When a zero-bias (short-circuit) FE-Hf0.5Zr0.5O2(001) (Pca2_1) capacitor with two VO2-terminated SrVO3(001) contacts (8 cation planes thick, ordered alloy, cubic perovskite SrVO3 strained to fit the film, abrupt single-domain model, polarization counted from cubic fluorite, at the interface that the polarization points toward) is calculated with r2SCAN+rVV10 (remark: not checked against measurements; the electrode is strained by up to 6.8%; an electrode reconstructed), the areal density of contacts from the film's Hf to the electrode's V is 15.1 per nm², the shortest length of contacts from the film's Hf to the electrode's V is 3.00 Å, the mean length of contacts from the film's Hf to the electrode's V is 3.30 Å, the areal density of contacts from the film's Zr to the electrode's Sr is 3.8 per nm², the shortest length of contacts from the film's Zr to the electrode's Sr is 4.15 Å and the mean length of contacts from the film's Zr to the electrode's Sr is 4.15 Å.